Computed values

1. (11-20) InAu2La surface (P6_3/mmc), 12.0 Å slab: PBEsol density of states within about 0.2 eV of the Fermi level 0.660 states/eV per atom
2. SnGeO4 (I4_1md): SevenNet-l3i5+D3(BJ) (machine-learned potential) formation energy -1.69 eV per atom
3. NbLi3O4 (Pmn2_1), neutral Li on the Nb site (LiNb), relative to the pure elements, supercell of 32 atoms: r2SCAN formation energy 12.98 eV
4. PtS (P4_2/m), Ir on the Pt site (IrPt) (site 1 of 3), substitution level 1/16: MGGAC net spin moment of the cell 1.001 μB, largest spin moment on one atom 0.789 μB
5. Sn3GeSi2 (Cm), (010) surface, 8.5 Å film, hydrogen-capped: HISS theoretical smallest direct gap 1.859 eV
6. AlSeAt (C2/m): rVV10 lattice constant a 15.07 Å, lattice constant b 4.010 Å, lattice constant c 7.159 Å
7. TaPd2 (Immm), Pb substituting for Pd, 1 in 18: r2SCAN substitution energy 1.65 eV
8. (100) GaRhZr4 surface (I422), 16.6 Å slab: OFR2 (remark: doubtful: it includes the strain energy of another functional's geometry) surface energy 1.95 J/m²
9. YSc7 (Fm-3m): r²SCAN+SOC density of states within about 0.4 eV of the Fermi level 1.768 states/eV per atom
10. Ge3SiC4 (Pm): LDA density of states within about 0.4 eV of the Fermi level 0.234 states/eV per atom
11. (110) GaCuGe surface (F-43m), 8.2 Å slab: r2SCAN work function 4.57 eV
12. (110) Zn2MgO3 surface (C222_1), 12.9 Å slab: PET-OMAD-S (machine-learned potential) surface energy 1.79 J/m²